Calculated properties

r2SCAN+rVV10 run on α-cristobalite SiO2(101) with 4.9 Si-H sites per nm², surface Si atom (bonded to 3 O, and to O of the adsorbate; 0.1 Å below the adsorbate-free surface's top heavy atom; one of 2 alike) beside reacted O3 (split into OH (with H from the slab, on Si) and HO2 (with H from the slab, on Si)), surface coverage 0.61 nm⁻² (remark: other products may be lower) finished: shortest bond length Si-O = 1.61 Å, longest bond length Si-O = 1.62 Å, bond length Si-O (to the adsorbate) = 1.65 Å